DFT results

## ZnIrBa2N (P4/mmm)
SevenNet-l3i5 (machine-learned potential) results
elastic stiffness coefficient c44: 19.90 GPa
ν_H: 0.290
longitudinal wave velocity of the polycrystalline aggregate: 3.706 km s⁻¹
polycrystalline transverse sound velocity: 2.014 km s⁻¹
elastic Debye temperature θ_D: 227.9 K

## CdHgZn4S6 (P3m1)
Stillinger-Weber (force field) results
elastic stiffness coefficient c44: 23.99 GPa
ν_H: 0.339
longitudinal wave velocity of the polycrystalline aggregate: 4.993 km s⁻¹
polycrystalline transverse sound velocity: 2.467 km s⁻¹
elastic Debye temperature θ_D: 296.9 K

## Ti2WTaC4 (R3m)
PET-OMAD-S (machine-learned potential) results
elastic stiffness coefficient c44: 196.5 GPa
ν_H: 0.256
longitudinal wave velocity of the polycrystalline aggregate: 6.925 km s⁻¹
polycrystalline transverse sound velocity: 3.966 km s⁻¹
elastic Debye temperature θ_D: 604.2 K

## ScAuO2 (R-3m)
PET-OMAD-S (machine-learned potential) results
elastic stiffness coefficient c44: 14.92 GPa
ν_H: 0.380

## In3Ti3AlAs7 (R3m)
MACE-MPA-0 (machine-learned potential) results
elastic stiffness coefficient c44: 5.97 GPa
ν_H: 0.419
longitudinal wave velocity of the polycrystalline aggregate: 3.517 km s⁻¹
polycrystalline transverse sound velocity: 1.311 km s⁻¹
elastic Debye temperature θ_D: 150.5 K

## Hf2TiNbN4 (P3m1)
MACE-MPA-0 (machine-learned potential) results
elastic stiffness coefficient c44: 145.5 GPa
ν_H: 0.257
longitudinal wave velocity of the polycrystalline aggregate: 6.928 km s⁻¹
polycrystalline transverse sound velocity: 3.963 km s⁻¹
elastic Debye temperature θ_D: 591.5 K

## TiAsPS6 (R3)
PET-OMAD-S+D3(BJ) (machine-learned potential) results
elastic stiffness coefficient c44: 17.82 GPa
maximum zone-centre phonon frequency ω_max of the modelled cell: 556.3 cm⁻¹
formation energy referenced to the R3 phases of TiP2S6 and TiAs2S6: 3.435 meV/atom
ν_H: 0.125

## ZnCa2O2ClBr (I4mm)
SevenNet-l3i5+D3(BJ) (machine-learned potential) results
elastic stiffness coefficient c44: 25.46 GPa
ν_H: 0.259
longitudinal wave velocity of the polycrystalline aggregate: 4.969 km s⁻¹
polycrystalline transverse sound velocity: 2.834 km s⁻¹
elastic Debye temperature θ_D: 363.0 K

## Pd6MgY (P4/mmm)
PET-MAD-S 1.6 (machine-learned potential) results
elastic stiffness coefficient c44: 66.20 GPa
ν_H: 0.335
longitudinal wave velocity of the polycrystalline aggregate: 4.404 km s⁻¹
polycrystalline transverse sound velocity: 2.195 km s⁻¹
elastic Debye temperature θ_D: 289.6 K

## AgCo2Sc (P4/mmm)
MACE-MPA-0 (machine-learned potential) results
elastic stiffness coefficient c44: 82.41 GPa
ν_H: 0.331
longitudinal wave velocity of the polycrystalline aggregate: 5.015 km s⁻¹
polycrystalline transverse sound velocity: 2.521 km s⁻¹
elastic Debye temperature θ_D: 344.8 K

## CGe3 (P-4m2)
GFN1-xTB (tight binding) results
elastic stiffness coefficient c44: 50.20 GPa
ν_H: 0.290
calculated Vickers hardness (empirical relation): 7.045 GPa
longitudinal wave velocity of the polycrystalline aggregate: 5.497 km s⁻¹
polycrystalline transverse sound velocity: 2.989 km s⁻¹
elastic Debye temperature θ_D: 376.9 K

## IrY3Mg3Si2 (P-62m)
PET-OMat-S (machine-learned potential) results
elastic stiffness coefficient c44: 61.91 GPa
ν_H: 0.229
longitudinal wave velocity of the polycrystalline aggregate: 5.335 km s⁻¹
polycrystalline transverse sound velocity: 3.162 km s⁻¹
elastic Debye temperature θ_D: 376.4 K

## LiNaSe (F-43m)
GGA-PBEsol results
elastic stiffness coefficient c44: 10.57 GPa
ν_H: 0.305
longitudinal wave velocity of the polycrystalline aggregate: 4.154 km s⁻¹
polycrystalline transverse sound velocity: 2.201 km s⁻¹
elastic Debye temperature θ_D: 261.5 K

## Fe6BGe2 (P-62m)
MACE-MPA-0 (machine-learned potential) results
elastic stiffness coefficient c44: 102.0 GPa
ν_H: 0.310
longitudinal wave velocity of the polycrystalline aggregate: 5.530 km s⁻¹
polycrystalline transverse sound velocity: 2.899 km s⁻¹
elastic Debye temperature θ_D: 431.4 K

## InBiTe2 (R-3m)
r²SCAN results
elastic stiffness coefficient c44: 35.92 GPa
ν_H: 0.218
longitudinal wave velocity of the polycrystalline aggregate: 2.978 km s⁻¹
polycrystalline transverse sound velocity: 1.788 km s⁻¹
elastic Debye temperature θ_D: 182.3 K

## Nb3MoRu2 (P4/mmm)
GGA-PBEsol results
elastic stiffness coefficient c44: 77.96 GPa
direction-averaged Drude plasma frequency: 3.759 eV
free-carrier plasma energy in the ab plane: 3.938 eV
ω_p ∥ c: 3.373 eV
orientation-averaged ρλ product: 12.94 10⁻¹⁶ Ω m²
in-plane ρλ product: 12.16 10⁻¹⁶ Ω m²

## BeRbP (P-6m2)
PET-OMAD-S (machine-learned potential) results
elastic stiffness coefficient c44: 20.75 GPa
ν_H: 0.180
longitudinal wave velocity of the polycrystalline aggregate: 5.246 km s⁻¹
polycrystalline transverse sound velocity: 3.277 km s⁻¹
elastic Debye temperature θ_D: 385.5 K

## Na5Ge2 (R-3m)
SevenNet-0 (machine-learned potential) results
elastic stiffness coefficient c44: 3.00 GPa
ν_H: 0.367
longitudinal wave velocity of the polycrystalline aggregate: 3.051 km s⁻¹
polycrystalline transverse sound velocity: 1.400 km s⁻¹
elastic Debye temperature θ_D: 160.2 K

## Hg7SeTe6 (R3m)
Stillinger-Weber (force field) results
elastic stiffness coefficient c44: 13.40 GPa
ν_H: 0.346
longitudinal wave velocity of the polycrystalline aggregate: 2.792 km s⁻¹
polycrystalline transverse sound velocity: 1.353 km s⁻¹
elastic Debye temperature θ_D: 141.4 K

## Ti2VAu (P42/mmc)
PET-MAD-S 1.6 (machine-learned potential) results
elastic stiffness coefficient c44: 69.97 GPa
ν_H: 0.284
longitudinal wave velocity of the polycrystalline aggregate: 5.187 km s⁻¹
polycrystalline transverse sound velocity: 2.847 km s⁻¹
elastic Debye temperature θ_D: 377.0 K

## ordered GaTe0.25Se0.25S0.5 (R3m)
PET-MAD-S 1.6+D3(BJ) (machine-learned potential) results
elastic stiffness coefficient c44: 10.71 GPa
ν_H: 0.245

## MnCd3Se4 (R3m)
PET-OMat-S (machine-learned potential) results
remark: not the ground state
elastic stiffness coefficient c44: 12.83 GPa
ν_H: 0.352
longitudinal wave velocity of the polycrystalline aggregate: 3.572 km s⁻¹
polycrystalline transverse sound velocity: 1.708 km s⁻¹
elastic Debye temperature θ_D: 186.6 K

## MnTa (Pm-3m)
r²SCAN results
elastic stiffness coefficient c44: 99.14 GPa
ν_H: 0.283
longitudinal wave velocity of the polycrystalline aggregate: 5.541 km s⁻¹
polycrystalline transverse sound velocity: 3.046 km s⁻¹
elastic Debye temperature θ_D: 417.8 K

## Ni2IrMgC (P4/mmm)
PET-OMat-S (machine-learned potential) results
elastic stiffness coefficient c44: 55.59 GPa
ν_H: 0.323
longitudinal wave velocity of the polycrystalline aggregate: 5.501 km s⁻¹
polycrystalline transverse sound velocity: 2.813 km s⁻¹
elastic Debye temperature θ_D: 409.4 K